Computed values

[RPBE + transition-state theory with a kT/h prefactor] SiO₂/Si₀.₇₅Ge₀.₂₅(001) strained to Si, Si dangling bond (backed by two Si and one Ge, a model of the Pb1 centre) near the interface, 1.0 Å into the Si0.75Ge0.25 from interface 1, total charge 0, reaction: Si-H → bare Si + H in a nearby bond (remark: one path at one site in one model; the same calculation in HSE06 missed its lab check): log10 of the zero-point-corrected forward rate per second (at 125 °C) = -16.9, log10 of the zero-point-corrected forward rate per second (at 400 °C) = -4.5, log10 of the zero-point-corrected reverse rate per second (at 125 °C) = 6.9, log10 of the zero-point-corrected reverse rate per second (at 400 °C) = 9.6
[rev-vdW-DF2] pristine Si(001)(2×1), band of the Si-C stretch of CH3 bonded to Si (mixed with the wag of SiH2 bonded to C and Ge; one mode per cell) at the reacting site after the step SiH3CH3(g) → SiH2CH3* + H* (at neighbouring atoms of two dimers in one row (bare Si and bare Ge)), cell covering 2.4 square nanometres (remark: the product may have lower forms): harmonic wavenumber = 683 cm-1
[DFT-r2SCAN] 4H-SiC [P63mc], interstitial Rh, net spin 1 μB at charge 0 and 0 μB at charge -1 (remark: such values missed their lab check): emission width at 0 K (electron capture at charge 0) = 0.27 eV
[HSE06-D3(BJ)//r2SCAN+rVV10] amorphous Si₃N₄ with surface densities of 4.3 NH₂ and 4.3 NH per nm², tricarbonyl(1,3-cyclohexadiene)ruthenium adsorbed on a full inhibitor layer of acetylacetone (enol) (bound by Hacac + NH2* → C5H7O2* + NH3; 3.4 per nm²), less one molecule per cell,, cell footprint 1.16 nm² (remark: not checked against measurements; one patch of a glass that a learned potential made; the slab has a lower form): molecular adsorption energy (negative if bound) = -0.76 eV
[CCSD(T)//PBE0-D3(BJ)] gas-phase reaction Rh(CH2CHCH2)3 → Rh(CH2CHCH2)2 + CH2CHCH2 (remark: not checked against measurements; the program warned about an electronic state): reaction enthalpy at 298 K = 244.6 kJ/mol
[B2GP-PLYP-D3(BJ)//ωB97X-D3(BJ)] reaction TiF₄(OH₂)(g) → TiF₃(OH₂)(g) + F(g) (remark: not checked against measurements): bond dissociation energy at 0 K = 5.45 eV
[HSE06 on r2SCAN geometries] a-InZnO (In:Zn = 1:3), O atom (bonded to 1 In and 3 Zn at 1.93 to 2.15 Å), sample 1, generated by quenching, no defect introduced (remark: such values missed their lab check; a learned potential made the glass): quadrupole coupling C_Q of ¹⁷O = 1.90 MHz
[r2SCAN+rVV10] hydrogenated amorphous silicon carbide (SiC:H) with 42% H (modelled as Si40C44H60), reaction Si-H + HF → Si-F + H2 of one molecule with one Si-H bond, at one 1.49 Å bond picked as typical, with the attacked Si bonded to 2 H and 2 C, and the leaving H to 1 Si (remark: barely checked against measurements; the glass is a bond-switching model; probably about 0.2 eV too low, to judge by coupled cluster on molecules): transition-state energy (relative to the free gas and the empty glass) = 1.27 eV, activation barrier (from the molecule's lowest state beside the bond) = 1.70 eV
[LAK on r2SCAN geometries] amorphous InGaZnO₄ quenched at 270 K/ps, Zn atom (bonded to 4 O and 1 H; to 4 O without the defect; 1.79 Å from the defect) at interstitial H (charge -1; as H on metal; nearest metals Zn at 1.6 Å, Zn at 1.8 Å, In at 2.7 Å, Zn at 3.2 Å and Zn at 3.6 Å) (remark: such values missed their lab check; a learned potential made the glass; the structure isn't a minimum in HSE06; usually not the lowest form at this charge): quadrupole coupling C_Q of ⁶⁷Zn = 17.8 MHz
[LAK on r2SCAN geometries] amorphous In-Ga-Zn oxide (In:Ga:Zn = 4:2:3), In atom (bonded to 6 O; 3.96 Å from the defect) at an O vacancy holding one H (charge -1; as H on metal; the missing O was bonded to 3 In and 1 Zn; nearest metals In at 1.9 Å, In at 2.2 Å, In at 2.2 Å, In at 2.4 Å and Zn at 2.9 Å) (remark: such values missed their lab check, which had only other elements; a learned potential made the glass; it may ionize in a larger cell; metals trap two of the electrons, and in HSE06 such forms are almost never as stable as charge +1): quadrupole coupling C_Q of ¹¹⁵In = 220 MHz
[r2SCAN+rVV10] a free-standing (101) film of 8 cation layers cut from polar orthorhombic (Pca21) HfO2, polar axis c, with 2 H2O taken up on each face and 1 × (H⁺ taken off on the positive face and H⁺ added on the negative face) per 36 Å² cell (remark: the same calculation in HSE06 missed its lab check; sensitive to the arrangement of H; the k-mesh can miss a band edge): ionisation energy (from the bulk band edge, polarization's positive face) = 6.95 eV, ionisation energy (from the bulk band edge, polarization's negative face) = 5.48 eV
[CCSD(T)//ωB97X-D3(BJ)] gaseous AlCpH2, name: (cyclopentadienyl)dihydridoaluminium (remark: not checked against measurements; the ion is at best metastable): adiabatic electron affinity (the anion is rearranged) = 0.19 eV, anion vertical detachment energy (the anion is rearranged) = 1.23 eV
[DFT-r2SCAN] cubic tantalum [Im3̄m], pure shear stress on the (110) plane in the [001] direction (remark: past the first instability in r2SCAN): stiffness of the softest long-wavelength acoustic wave (at 17.5% shear strain) = 22.8 GPa, stiffness of the softest long-wavelength acoustic wave (at 28% shear strain) = -10.7 GPa
[r2SCAN with HSE06 band edges] Si2ON2 [Cmc21], B on N's site, with the pure elements as reservoirs (remark: not checked against measurements): formation energy with Fermi level in mid gap = 5.38 eV, most stable charge with Fermi level in mid gap = -1 e
[RPBE//rev-vdW-DF2] reaction Ir(EtCp)(cod)* → Ir(cod)* + (EtCp)* on Ir(111) precovered with 0.6 (EtCp) per nm², 1.61 nm² cell, cod: 1,5-cyclooctadiene (remark: a lower path, on which other bonds change too, may exist; the saddle is mainly another motion than the bond's breaking; it binds differently on the clean surface; the clean surface's value is doubtful): energy of the transition state less that on the clean surface, both relative to the gas = 0.44 eV
[ωB97M-V//ωB97X-D3(BJ)] gas-phase dissociation WPhCl5⁻ → WPhCl4⁻ + Cl (remark: not checked against measurements; far from the other functionals): dissociation energy at 0 K = 2.64 eV
[ωB97M-V//ωB97X-D3(BJ)] gaseous IrCl(CO)2, name: dicarbonylchloroiridium: Ir 5d share of the orbital emptied by vertical ionization = 76 %, Ir 6s share of the orbital emptied by vertical ionization = 20 %, root-mean-square radius of the orbital emptied by vertical ionization = 1.2 Å
[DFT-HSE06] rutile germanium dioxide, In dopant on a Ge site, Δμ_i = 0 for all elements, relative to the elemental phases (remark: not checked against measurements): formation energy with Fermi level in mid gap = 2.11 eV, most stable charge with Fermi level in mid gap = -1 e, formation energy with Fermi level at valence band top (charge 0) = 3.78 eV, formation energy with Fermi level at valence band top (charge -1) = 4.01 eV
[DFT-r2SCAN] cubic indium phosphide [F4̄3m], 30° Shockley partial dislocation, Burgers vector 1/6⟨112⟩, line along ⟨110⟩, glide plane (111), core structure: glide set, with its core atoms paired along the line, dipole array with cores 20 Å apart (remark: not checked against measurements): smallest bond angle (at the P core) = 89 degrees, largest bond angle (at the P core) = 127 degrees, lowest change in an atom's Voronoi volume from the bulk (at the P core) = -5.0 %, highest change in an atom's Voronoi volume from the bulk (at the P core) = 9.8 %
[transition-state theory on rev-vdW-DF2//r2SCAN+rVV10 (no better than guessing on published processes)] bare W(110) versus amorphous SiO2 with 4.1 OH per nm², initial uptake of dimethylbis(methylcyclopentadienyl)hafnium after the inhibitor aniline (100 Pa; a layer with a one-molecule gap in each cell wherever it stays), precursor at 10 Pa (remark: this method missed its lab check on sticking probabilities; first steps on ideal surfaces, not a film's selectivity; one patch of a glass that a learned potential made; the slab has a lower form; this approach missed its lab check on selectivity; uptake on W(110) may be too high): log10 of the uptake rate on W(110) over that on SiO2 (150 °C) = 1.4, log10 of the uptake rate on W(110) over that on SiO2 (250 °C) = 2.3, log10 of the uptake rate on W(110) over that on SiO2 (350 °C) = 2.9
[r2SCAN+rVV10] polar o-ZrO₂ with 6.25% of the cations replaced by Sc and 1.56% of the O sites left vacant as compensation, (001) film, biaxial strain ε = -1%, one quasi-random cation arrangement in a Zr₃₀Sc₂O₆₃ cell: effective coordination number of Sc = 6.3, mean bond length of Sc = 2.131 Å, effective coordination number of Zr = 6.7, mean bond length of Zr = 2.135 Å, effective coordination number of O = 3.4, mean bond length of O = 2.134 Å
[transition-state theory on rev-vdW-DF2//r2SCAN+rVV10 (no better than guessing on published processes)] adsorbate-free W(110) against non-crystalline Si₃N₄ with 4.3 NH₂ and 4.3 NH per square nanometre, initial uptake of bis(tert-butylimido)bis(dimethylamido)molybdenum after the inhibitor bis(dimethylamino)dimethylsilane (100 Pa; a full layer wherever it stays), partial pressure of the precursor: 10 Pa (remark: this method missed its lab check on sticking probabilities; first steps on ideal surfaces, not a film's selectivity; one patch of a glass that a learned potential made; the slab has a lower form; this approach missed its lab check on selectivity; uptake on W(110) is rough): log10 of the uptake rate on W(110) over that on Si3N4 (150 °C) = -36.6, log10 of the uptake rate on W(110) over that on Si3N4 (250 °C) = -29.9, log10 of the uptake rate on W(110) over that on Si3N4 (350 °C) = -25.3
[DFT-r2SCAN] wz-AlN with a cation-site Sc concentration of 25%, (0001) film, biaxial strain ε = -2%, one quasi-random cation arrangement in an Al₃₆Sc₁₂N₄₈ cell (remark: the same calculation in r2SCAN+rVV10 missed its lab check): optical permittivity perpendicular to c = 4.75, optical permittivity along c = 4.96
[r2SCAN+rVV10//rev-vdW-DF2] CH₃CH₂CH₂CH₂(a) → CH₃CH₂CH₂CH(a) + H(a) on the Rh(111) facet (remark: not checked against measurements; the slab's lower magnetic state isn't used): reaction energy (each species adsorbed separately) = -0.37 eV
[DFT-r2SCAN] amorphous indium gallium oxide (In:Ga = 1:1 in atomic ratio) with interstitial hydrogen, 180-atom supercell, sample 2, E_F at the CBM, referenced to ½H₂ (remark: a learned potential made the glass; not checked against measurements): formation energy at the most stable site (charge +1) = -1.21 eV, formation energy at the most stable site (charge -1, counting only the hydride at -1) = 1.05 eV
[DFT (LDA)] polar o-ZrO₂ with 6.25% of the cations replaced by Ce, -3% biaxial strain relative to the polar phase's (111) plane, lowest-energy orientation for this phase, one Zr₃₀Ce₂O₆₄ SQS cell (remark: not checked against measurements): energy relative to the polar Pca21 film = -0.5 meV per formula unit
[rev-vdW-DF2] MoCl5 adsorbed on bare β-Mo2N(001), coverage 0.69 per nm², intact (remark: the surface is metastable, as it has a lower form): shortest bond from adsorbate Cl to surface Mo = 2.42 Å
[PBE0-D3(BJ)] gas-phase reaction [GaH2F]2 → 2 GaH2F (remark: not checked against measurements): dissociation enthalpy at 298 K = 154.4 kJ/mol, reaction entropy at 298 K and 1 bar = 172 J/(mol K)
[ωB97M-V//ωB97X-D3(BJ)] Ni(CO)(N₂)⁺ → CO⁺ + Ni(N₂) (gas phase) (remark: not checked against measurements; unsure, as CCSD(T) disagrees; the double hybrid and the other functionals disagree): dissociation energy at 0 K = 9.27 eV
[scalar-relativistic r2SCAN] isolated neutral He–Mn atom pair, lowest state found, positive when the dipole vector (− to +) points toward Mn: dipole moment (3.25 Å apart) = -0.31 D
[transition-state theory with Eckart tunneling on PW6B95-D3(BJ)//ωB97X-D3(BJ)] the gas-phase protolysis Si(CH3)3(N(CH3)2) + CH3OH → Si(CH3)2(N(CH3)2)(OCH3) + CH4 (remark: the same calculation in ωB97M-V missed its lab check on rates): log10 of the rate constant in cm³ molecule⁻¹ s⁻¹ (100 °C, high-pressure limit) = -39.9, log10 of the rate constant in cm³ molecule⁻¹ s⁻¹ (200 °C, high-pressure limit) = -34.7, log10 of the rate constant in cm³ molecule⁻¹ s⁻¹ (300 °C, high-pressure limit) = -31.3, log10 of the rate constant in cm³ molecule⁻¹ s⁻¹ (400 °C, high-pressure limit) = -28.8
[non-spin-polarized r2SCAN+rVV10//rev-vdW-DF2 in VASP] reaction AlCl₃* → AlCl₂* + Cl* on Al₃Sc(111) (remark: the same calculation in rev-vdW-DF2 missed its lab check; these minima needn't be the lowest): forward barrier from the local minimum just before the transition state = 0.131 eV, reverse barrier from the local minimum just after the transition state = 0.072 eV